crystal	symmetry	system	method	distance from the Nb atom to its nearest neighbour, N (charge +2) [Å]	displacement of the Nb atom from the lattice site (charge +2) [Å]	distance from the Nb atom to its nearest neighbour, N (charge 0) [Å]	displacement of the Nb atom from the lattice site (charge 0) [Å]	distance from the Nb atom to its nearest neighbour, N (charge -1) [Å]	displacement of the Nb atom from the lattice site (charge -1) [Å]
ordered Sc₀.₁₂₅Al₀.₈₇₅N	Cm, No. 8	Nb at the Sc position, alloy with ordered site occupancies	HSE	1.92	0.01	2.03	0.22	2.06	0.22